First-principles data

Within HSE06, KRbU2O6 (Fm-3m) is found to have a formation energy of -3.23 eV/atom.